Formula & Symmetry & System & expt. & Method & Remark & Result \\
\hline
1T-NbTe2 & P-3m1 & Bi substituting for Nb, 25% Bi & - & rVV10 & - & density of states within about 0.4 eV of the Fermi energy 0.678 states/eV per atom \\
FeSbSe (010) & P2$_{1}$/c & 12.1 Å film & - & WC & doubtful: it includes the strain energy of another functional's geometry & surface formation energy 1.2 J m-2 \\
CaAu$_{2}$O$_{4}$ & I4$_{1}$/a & sulfur-on-oxygen substitution ($\mathrm{S_{O}}$), 1 in 16 & - & HSE & - & calculated largest E$_{g}$ near the Fermi energy 2.992 eV; calculated energy separation between the highest filled and lowest empty states 2.992 eV \\
Ta3NbW2Ru2 & Pmm2 & neutral Nb-on-W antisite, 32-atom cell, from the pure elements & - & r2SCAN+SOC & doubtful: it includes the strain energy of another functional's geometry & formation energy E$_{f}$ 0.1 eV \\
rutile-type SiO$_{2}$ (100) & - & 8.4 Å film & SiO2 (phase not stated): mean surface energy = 0.3 J/m² & HSEsol & doubtful: it includes the strain energy of another functional's geometry & surface formation energy 1.5 J m-2 \\
AtCl$_{3}$ & Cmc2$_{1}$ & - & - & HSE06+D3(BJ) & doubtful: it relaxed to a cell whose proportions differ from the given one's by over 8% & volume per atom 31 Å3/atom \\
PtAu$_{2}$ & P$\bar{3}$m1 & neutral oxygen interstitial ($\mathrm{O_{i}}$), 27-atom cell, Pt-rich & - & MACE-MPA-0 (machine-learned potential) & - & formation energy E$_{f}$ 0.5 eV \\
Pb2GeBr6 & P-31m & Sb substituting for Pb, 1 in 6 & - & r2SCAN+rVV10 & doubtful: the cell's symmetry or starting geometry may have kept it from a lower structure & mean dopant–neighbour distance over the 6 closest atoms 2.969 Å \\